Simulation summary

When the Sc2InN3(0 1 0) surface [Immm, #71] (t_film = 6.8 Å) is calculated with GGA-PBEsol, the mean NN distance is 2.219 angstrom, the film thickness (nucleus to nucleus) is 4.569 angstrom and the closest atom–atom distance is 2.177 angstrom. We ran GGA-PBEsol on the barium tritelluride(1 0 0) surface [P-421m, #113] (t_film = 11.9 Å) and found that its mean NN distance is 3.122 angstrom, its film thickness (nucleus to nucleus) is 11.15 angstrom and its closest atom–atom distance is 2.972 angstrom. We ran PBE+D3(BJ) on a 2D sheet of palladium thiophosphate [P-3m1, #164] (2-layer slab) and found that its mean NN distance is 2.110 angstrom, its thickness between the outermost atoms is 16.05 angstrom and its average spacing between adjacent layers is 7.317 angstrom. We ran GGA-PBEsol on the CuTaS3(0 0 1) surface [Pnma, #62] (t_film = 5.8 Å) and found that its mean NN distance is 2.254 angstrom, its film thickness (nucleus to nucleus) is 3.784 angstrom and its closest atom–atom distance is 2.241 angstrom. When the MnFe3(0 1 0) surface [Cmmm, #65] (t_film = 4.0 Å) is calculated with GGA-PBE (remark: doubtful), the mean NN distance is 2.378 angstrom, the film thickness (nucleus to nucleus) is 2.028 angstrom and the closest atom–atom distance is 2.198 angstrom. When the alpha-cristobalite silicon(IV) oxide(1 0 0) surface [P43212, #96] (t_film = 10.1 Å) is calculated with GGA-PBEsol, the mean NN distance is 1.585 angstrom, the film thickness (nucleus to nucleus) is 8.899 angstrom and the closest atom–atom distance is 1.534 angstrom. We ran GGA-PBE on the hcp iridium(10-10) surface (t_film = 9.5 Å) and found that its mean NN distance is 2.678 angstrom, its film thickness (nucleus to nucleus) is 7.628 angstrom and its closest atom–atom distance is 2.661 angstrom. When a 2D sheet of SnGeS2 [Pmc21, #26] (1-layer-thick film) is calculated with rev-vdW-DF2, the mean NN distance is 2.482 angstrom, the thickness between the outermost atoms is 2.791 angstrom, the a-axis length is 3.862 angstrom and the unit cell dimension b is 4.278 angstrom. When the TiCrO4(0 1 0) surface [Cmmm, #65] (t_film = 13.0 Å) is calculated with GGA-PBE, the mean NN distance is 1.881 angstrom, the film thickness (nucleus to nucleus) is 12.27 angstrom and the closest atom–atom distance is 1.797 angstrom. When a sheet of ReSTe [R3m] (1 layer) is calculated with PBE+D3(BJ), the mean NN distance is 2.510 angstrom, the thickness between the outermost atoms is 3.574 angstrom and the a-axis length is 3.209 angstrom. We ran GGA-PBEsol on a (001) thin film of MgFe2O3 (approx. thickness 13 Å, Co instead of the outermost Fe) and found that its mean NN distance is 2.101 angstrom, its thickness between the outermost atoms is 10.70 angstrom and its distance from a substituted site to the nearest host atom in the film is 2.100 angstrom. We ran LDA on the ScGaN2(11-20) surface [R-3m, #166] (t_film = 6.2 Å) and found that its mean NN distance is 1.971 angstrom, its film thickness (nucleus to nucleus) is 4.664 angstrom and its closest atom–atom distance is 1.920 angstrom. We ran GGA-PBE on the hcp gold(0001) surface [P63/mmc, #194] (t_film = 17.1 Å) and found that its mean NN distance is 2.922 angstrom, its film thickness (nucleus to nucleus) is 14.64 angstrom and its closest atom–atom distance is 2.922 angstrom. We ran PBE+D3(BJ) on a 2D sheet of WMoS4 [Pm, #6] (2-layer slab) and found that its mean NN distance is 2.403 angstrom, its thickness between the outermost atoms is 9.190 angstrom and its average spacing between adjacent layers is 6.047 angstrom. When the hafnium titanate(0 0 1) surface [C2/m, #12] (t_film = 12.9 Å) is calculated with r²SCAN, the mean NN distance is 1.898 angstrom, the film thickness (nucleus to nucleus) is 11.27 angstrom and the closest atom–atom distance is 1.791 angstrom. We ran GGA-PBEsol on the FeAlF5(1 0 0) surface [Immm, #71] (t_film = 5.4 Å) and found that its mean NN distance is 1.810 angstrom, its film thickness (nucleus to nucleus) is 4.227 angstrom and its closest atom–atom distance is 1.730 angstrom. We ran GGA-PBEsol on the α-quartz-type carbon dioxide(0001) surface (t_film = 4.6 Å) and found that its mean NN distance is 1.293 angstrom, its film thickness (nucleus to nucleus) is 4.591 angstrom and its closest atom–atom distance is 1.189 angstrom. When the (11-20) surface of Pb5S4Se [R-3m] (8.4 Å film) is calculated with GGA-PBEsol, the mean NN distance is 2.740 angstrom, the film thickness (nucleus to nucleus) is 6.330 angstrom and the closest atom–atom distance is 2.720 angstrom. When the scandium sesquioxide(11-20) surface [R-3, #148] (t_film = 5.4 Å) is calculated with GGA-PBEsol, the mean NN distance is 2.008 angstrom, the film thickness (nucleus to nucleus) is 3.971 angstrom and the closest atom–atom distance is 1.971 angstrom. When a 2D sheet of monoclinic molybdenum(IV) telluride (2-layer slab) is calculated with PBE+D3(BJ), the mean NN distance is 2.732 angstrom, the thickness between the outermost atoms is 10.76 angstrom and the average spacing between adjacent layers is 6.647 angstrom. When the CdSiN2(11-20) surface [R3m, #160] (t_film = 6.3 Å) is calculated with GGA-PBE, the mean NN distance is 1.821 angstrom, the film thickness (nucleus to nucleus) is 5.696 angstrom and the closest atom–atom distance is 1.654 angstrom. We ran GGA-PBEsol on a (100) film of GaAlO3 (about 12 Å thick (on the ordered crystal's own axes), with In for the outermost Al) and found that its mean NN distance is 1.866 angstrom, its thickness between the outermost atoms is 10.47 angstrom and its distance from a substituted site to the nearest host atom in the film is 2.077 angstrom. We ran LDA on the rutile hafnium(IV) oxide(0 0 1) surface (t_film = 4.8 Å) and found that its mean NN distance is 1.972 angstrom, its film thickness (nucleus to nucleus) is 3.043 angstrom and its closest atom–atom distance is 1.953 angstrom. We ran GGA-PBE on the TiGeO4(0 1 0) surface [Cmmm, #65] (t_film = 13.0 Å) and found that its mean NN distance is 1.880 angstrom, its film thickness (nucleus to nucleus) is 12.50 angstrom and its closest atom–atom distance is 1.814 angstrom.